CCHCHCHC(C)CHC* dissociation to CCHC(C)CHCHCC* + H* at the (0001) surface of ruthenium; RPBE//rev-vdW-DF2 (remark: not checked against measurements); reaction energy (each species adsorbed separately): 0.59 eV
InGaZnO4 (IGZO) (#10), pair made of a vacant Zn site and an interstitial H atom, ordered cation arrangement, net magnetization 1 μB (q = +2), 0 μB (q = +1); DD-r2SCAN; mass-weighted displacement ΔQ between the charge states (+2/+1): 3.21 amu^½ Å; largest displacement of an atom between the charge states (+2/+1): 0.22 Å
GaN (P63mc) with S on 2.78% of the N sites (1.2×10²¹ cm⁻³), periodic array of neutral dopants, at the undoped r2SCAN lattice; DFT (r2SCAN) (remark: not checked against measurements); change from spin-orbit coupling in the Fermi level's depth in the band (undoped host with as many electrons in rigid bands): 0.000 eV
reaction CHNH2* → NH2* + CH* on Si/Ti-terminated C54-TiSi2(131) (axes a < b < c); RPBE//rev-vdW-DF2 (remark: not checked against measurements); reaction energy (each species adsorbed separately): -0.68 eV
amorphous 2:1:1 indium-gallium-zinc oxide, O atom (bonded to 3 In and 1 Zn at 1.93 to 2.21 Å), melt-quench model no. 6, without defects; LAK on r2SCAN geometries (remark: such values missed their lab check; a learned potential made the glass; the sign means little, as η is near 1); quadrupole coupling C_Q of ¹⁷O: -1.51 MHz
MoF3 on Mo/N-terminated β-Mo2N(001); RPBE//rev-vdW-DF2 (remark: the same calculation in rev-vdW-DF2 missed its lab check on binding energies); harmonic free energy of adsorption at 10 Pa (200 °C): -1.84 eV; harmonic free energy of adsorption at 10 Pa (300 °C): -1.54 eV; harmonic free energy of adsorption at 10 Pa (400 °C): -1.25 eV
alpha-alumina, interstitial H atom, charge 0, spin 1/2, about S6 symmetry, nucleus: Al with 6 O at 1.85 to 1.97 Å, 5.51 Å from the atom with the most spin, mean of 6 alike; hybrid DFT (HSE06) (remark: this charge is never the stable one; the isotropic part lacks core polarization); isotropic ²⁷Al hyperfine coupling a: 1.21 MHz; axial ²⁷Al hyperfine coupling b (A∥ = a + 2b): 0.14 MHz
(Be, Hf) co-doped layered hexagonal AlN with 4.17% Be and 4.17% Hf on the cation sites, layers held flat, zero stress, one Al44Be2Hf2N48 special quasirandom structure (SQS); r2SCAN+rVV10; effective coordination number of Al: 4.6; mean bond length of Al: 1.944 Å; effective coordination number of Be: 3.8; mean bond length of Be: 1.871 Å; effective coordination number of Hf: 4.8; mean bond length of Hf: 2.062 Å
amorphous HfO2 with 6.7 OH/nm², reaction O-H* + SnCl4 → O-SnCl3* + HCl, cell footprint 1.19 nm², gas pressure set to 10 Pa; transition-state theory on r2SCAN+rVV10 (remark: this method missed its lab check on sticking probabilities; a lower path may exist; one patch of a glass that a learned potential made; the saddle may be that of another motion); log10 of the net rate per site in s⁻¹, ignoring competing reactions (150 °C): -3.3; log10 of the net rate per site in s⁻¹, ignoring competing reactions (250 °C): 0.0; log10 of the net rate per site in s⁻¹, ignoring competing reactions (350 °C): 2.2; log10 of the net rate per site in s⁻¹, ignoring competing reactions (450 °C): 3.6
amorphous 1:2:1 indium-gallium-zinc oxide, O atom (bonded to 1 In, 2 Ga and 1 Zn; 3.94 Å from the defect) at interstitial H (charge -1; as a hydroxyl; nearest metals Zn at 2.5 Å, Zn at 2.5 Å, Zn at 2.5 Å, Ga at 3.2 Å and Ga at 3.2 Å); LAK on r2SCAN geometries (remark: such values missed their lab check; a learned potential made the glass; metals trap two of the electrons, and in HSE06 such forms are almost never as stable as charge +1; includes a lasting rearrangement of the glass); quadrupole coupling C_Q of ¹⁷O: 2.45 MHz
substitutional N at the O site in amorphous Ga2O3, site: O, original bonds: O–Ga 1.81 Å, O–Ga 1.87 Å, O–Ga 1.92 Å; hybrid DFT (HSE06) (remark: a learned potential made the glass; not checked against measurements, and a related check on crystals missed; a single hole may be bound too weakly; one site in one model); effective correlation energy U: -0.10 eV
W5Si3 (I4/mcm), jump of one host W atom into a neighboring W vacancy, 2.47 Å jump with fractional vector 0, 0, -0.5, from the 4b W site to an equivalent one; RPBE + a wind-force scattering model (remark: the same calculation in r2SCAN missed its lab check; its sign is often wrong in transition metals); electron-wind coefficient K, the wind's effective charge times the resistivity (negative if pushed along the electron flow) (current along the jump): -145 μΩ cm
neodymium-doped wurtzite GaN (16.7% of cation sites), zero stress, single Ga40Nd8N48 SQS, lowest-energy unconstrained switching path found, 48 f.u. reversed; r2SCAN+rVV10 (remark: not checked against measurements); switching barrier: 82.9 meV per formula unit
gaseous IrCl2(OH)⁺, doublet, cation of: dichloro(hydroxo)iridium; ωB97X-D3(BJ); Hirshfeld charge on the Ir atom: 0.55 e; Hirshfeld charge on each Cl atom: 0.17 e; Hirshfeld charge on the hydroxo ligand: 0.11 e; Hirshfeld spin population on the Ir atom: 0.68; Hirshfeld spin population on each Cl atom: 0.17; Hirshfeld spin population on the hydroxo ligand: -0.01
Si(100)-2×1:H, with a single H on every dimer atom, reaction RuCpEt(CO)2 → Ru(C5H5)Et(CO)* + CO (RuCpEt(CO)2 = dicarbonyl(cyclopentadienyl)(ethyl)ruthenium), 1.18 nm² surface unit cell; HSE06-D3(BJ)//r2SCAN+rVV10 (remark: r2SCAN+rVV10 missed its lab check on barriers; a lower path may exist); activation barrier (from the adsorbed state): 2.40 eV; transition-state energy (relative to the separated reactants): 1.77 eV
N on O's site in amorphous In-Ga-Zn oxide (In:Ga:Zn = 2:1:3), mean over sites, Fermi level at the conduction band minimum, against ½N2 and ½O2; DD-PBE0 (remark: a learned potential made the glass; not checked against measurements, and a related check on crystals missed; a single hole may be bound too weakly); formation energy (charge 0): 4.73 eV
*Mo(CO) → *Mo + *CO on Mo(111); harmonic transition-state theory on r2SCAN+rVV10//rev-vdW-DF2 (remark: the same calculation in rev-vdW-DF2 missed its lab check on barriers); log10 of the forward rate constant in s⁻¹ (200 °C): 10.3; log10 of the forward rate constant in s⁻¹ (300 °C): 10.7; log10 of the forward rate constant in s⁻¹ (400 °C): 11.0; log10 of the backward rate constant in s⁻¹ (300 °C, per site at unit coverages): 9.4
La-doped polar orthorhombic Hf0.75Zr0.25O2 (Pca2₁) with La on 6.25% of cation sites and charge-compensating vacancies on 1.56% of O sites, zero stress, one Hf23Zr7La2O63 special quasirandom structure (SQS); r2SCAN+rVV10 (remark: not checked against measurements); Hill bulk modulus: 207 GPa; Hill shear modulus: 105 GPa
tetragonal BaTiO3 (P4mm), interstitial As; G0W0 from r2SCAN + r2SCAN relaxation energies (remark: the perfect host is probably unstable at 0 K; a lower state may be missing; a charge may not be stable; the host's gap is unsure; not converged with the cell's size; not checked against measurements); transition level above valence band (+4/+3): 1.04 eV
amorphous 1:3:6 indium-gallium-zinc oxide, O atom (bonded to 1 In, 1 Ga and 1 Zn; 3.21 Å from the defect) at an O vacancy holding one H (charge -1; as H on metal; the missing O was bonded to 1 Ga and 3 Zn; nearest metals Ga at 1.8 Å, Zn at 1.9 Å, Zn at 2.2 Å, Zn at 2.6 Å and Zn at 3.3 Å); DFT (r2SCAN) (remark: not checked against measurements; a learned potential made the glass; metals trap two of the electrons, and in HSE06 such forms are almost never as stable as charge +1; without the cell's charged background, about 0.2 eV higher per unit of positive charge; with the core hole its sign may differ); initial-state O 1s binding-energy shift (relative to its element's mean in the defect-free film): -0.36 eV; initial-state O 1s binding-energy shift (relative to the same atom without the defect): 0.09 eV
amorphous 1:1:4 indium-gallium-zinc oxide, O atom (bonded to 3 In and 1 Zn; 2.74 Å from the defect) at an O vacancy holding one H (charge -1; as H on metal; the missing O was bonded to 1 In and 3 Zn; nearest metals Zn at 1.6 Å, Zn at 1.8 Å, In at 2.0 Å, Zn at 2.1 Å and Zn at 3.5 Å); HSE06 on r2SCAN geometries (remark: such values missed their lab check; a learned potential made the glass; it may ionize in a larger cell; metals trap two of the electrons, and in HSE06 such forms are almost never as stable as charge +1); quadrupole coupling C_Q of ¹⁷O: 2.18 MHz
Σ19 [-111](532) symmetric tilt boundary in face-centred cubic Au; DFT (PBEsol) (remark: the same calculation in r2SCAN missed its lab check); grain boundary energy: 0.497 J/m²
wurtzite zinc oxide, As substitutional on O, charge state -1, free-carrier scattering neglected, defect concentration 1 × 10²⁰ cm⁻³, directionally averaged; r2SCAN + T-matrix and Boltzmann transport (remark: this method missed its lab check on dopants that give free carriers); lattice thermal conductivity at 300 K (with only the defect's mass change): 42.3 W/(m K)
Cu (copper) (#225), interstitial P atom, in 1 bar PH3 + 1 bar H2, provided no compound precipitates; RPBE on rescaled r2SCAN geometries (remark: not checked against measurements); log10 of the solubility in P atoms per host atom (100 °C): -28.2; log10 of the solubility in P atoms per host atom (400 °C): -14.8; log10 of the solubility in P atoms per host atom (800 °C): -8.5